DFT results

formula, system, method, remark, result
amorphous Si3N4 with 4.3 NH2 and 4.3 NH per nm², "(ethylcyclopentadienyl)(pyrrolyl)ruthenium adsorbed on a full inhibitor layer of acetylacetone (enol) (bound by Hacac + NH2* → C5H7O2* + NH3; 3.4 per nm²), 1.16 nm² cell", transition-state theory on rev-vdW-DF2//r2SCAN+rVV10, not checked against measurements; one patch of a glass that a learned potential made; the slab has a lower form; with estimated vibrations, activation energy for molecular desorption from the Arrhenius equation at 250 °C 0.53 eV; decadic logarithm of the molecular desorption rate constant in s⁻¹ at 150 °C 11.6; decadic logarithm of the molecular desorption rate constant in s⁻¹ at 250 °C 12.9
bare Cu(111) surface, "tetrakis(dimethylamido)hafnium adsorbed on a full inhibitor layer of (dimethylamino)dimethyl(octyl)silane (bound by SiMe2(nOct)(NMe2) → SiC12H28N* + ½ H2; 1.3 per nm²), 1.48 nm² cell", transition-state theory on optB88-vdW//r2SCAN+rVV10, not checked against measurements; with estimated vibrations, activation energy for molecular desorption from the Arrhenius equation at 250 °C 0.88 eV; decadic logarithm of the molecular desorption rate constant in s⁻¹ at 150 °C 8.6; decadic logarithm of the molecular desorption rate constant in s⁻¹ at 250 °C 10.6; decadic logarithm of the molecular desorption rate constant in s⁻¹ at 350 °C 11.9
amorphous Al2O3 with 7.2 OH per nm², "MoO2Cl2 adsorbed on a full inhibitor layer of benzotriazole (bound by benzotriazole + OH* → C6H4N3* + H2O; 3.6 per nm²), less one molecule per cell,, 1.11 nm² cell", transition-state theory on rev-vdW-DF2//r2SCAN+rVV10, not checked against measurements; one patch of a glass that a learned potential made; the slab has a lower form; with estimated vibrations, activation energy for molecular desorption from the Arrhenius equation at 400 °C 1.13 eV; decadic logarithm of the molecular desorption rate constant in s⁻¹ at 250 °C 7.5; decadic logarithm of the molecular desorption rate constant in s⁻¹ at 400 °C 9.9; decadic logarithm of the molecular desorption rate constant in s⁻¹ at 550 °C 11.4
bare TiN(100) surface, "diethyl disulfide adsorbed, 1.16 nm² cell", transition-state theory on optB88-vdW//r2SCAN+rVV10, not checked against measurements, activation energy for molecular desorption from the Arrhenius equation at 250 °C 1.00 eV; decadic logarithm of the molecular desorption rate constant in s⁻¹ at 150 °C 5.3; decadic logarithm of the molecular desorption rate constant in s⁻¹ at 250 °C 7.6; decadic logarithm of the molecular desorption rate constant in s⁻¹ at 350 °C 9.2; decadic logarithm of the molecular desorption rate constant in s⁻¹ at 450 °C 10.2
amorphous TiO2 with 4.1 OH per nm², "RuO4 adsorbed, 1.46 nm² cell", transition-state theory on ωB97M-V//r2SCAN+rVV10, not checked against measurements; one patch of a glass that a learned potential made, activation energy for molecular desorption from the Arrhenius equation at 250 °C 0.48 eV; decadic logarithm of the molecular desorption rate constant in s⁻¹ at 150 °C 10.5; decadic logarithm of the molecular desorption rate constant in s⁻¹ at 250 °C 11.6; decadic logarithm of the molecular desorption rate constant in s⁻¹ at 350 °C 12.3; decadic logarithm of the molecular desorption rate constant in s⁻¹ at 450 °C 12.8
amorphous HfO2 surface with an OH density of 6.7 nm⁻², "methylsilane adsorbed, 1.19 nm² cell", transition-state theory on ωB97M-V//r2SCAN+rVV10, not checked against measurements; one patch of a glass that a learned potential made, activation energy for molecular desorption from the Arrhenius equation at 250 °C 0.55 eV; decadic logarithm of the molecular desorption rate constant in s⁻¹ at 150 °C 9.0; decadic logarithm of the molecular desorption rate constant in s⁻¹ at 250 °C 10.3; decadic logarithm of the molecular desorption rate constant in s⁻¹ at 350 °C 11.1; decadic logarithm of the molecular desorption rate constant in s⁻¹ at 450 °C 11.7
amorphous SiO2 surface with an OH density of 4.1 nm⁻², "HfCl4 adsorbed on a full inhibitor layer of acetic acid (bound by AcOH + OH* → C2H3O2* + H2O; 3.4 per nm²), 1.45 nm² cell", transition-state theory on r2SCAN+rVV10, not checked against measurements; one patch of a glass that a learned potential made; the slab has a lower form; with estimated vibrations, activation energy for molecular desorption from the Arrhenius equation at 250 °C 1.36 eV; log10 of the prefactor of molecular desorption in s⁻¹ at 250 °C 17.8; decadic logarithm of the molecular desorption rate constant in s⁻¹ at 150 °C 1.6; decadic logarithm of the molecular desorption rate constant in s⁻¹ at 250 °C 4.7; decadic logarithm of the molecular desorption rate constant in s⁻¹ at 350 °C 6.8
bare W(110), "pentakis(dimethylamido)tantalum adsorbed, 1.13 nm² cell", transition-state theory on r2SCAN+rVV10, the adsorbed molecule has a nearly broken bond, activation energy for molecular desorption from the Arrhenius equation at 250 °C 2.68 eV; log10 of the prefactor of molecular desorption in s⁻¹ at 250 °C 22.4; decadic logarithm of the molecular desorption rate constant in s⁻¹ at 150 °C -9.5; decadic logarithm of the molecular desorption rate constant in s⁻¹ at 250 °C -3.4; decadic logarithm of the molecular desorption rate constant in s⁻¹ at 350 °C 0.8; decadic logarithm of the molecular desorption rate constant in s⁻¹ at 450 °C 3.7